Simulation summary

Q: What does r2SCAN+rVV10 give for GeAs₂O₇ (#34)?
A: The calculated density is 4.37 g/cc, the decomposition energy (negative if stable) is 61 meV/atom and the cohesive energy per atom is 4.41 eV/atom.

Q: What does r²SCAN give for the (0001) surface of Ni2ZnGe3 (R-3m) (no spin)?
A: The WF is 4.8 eV.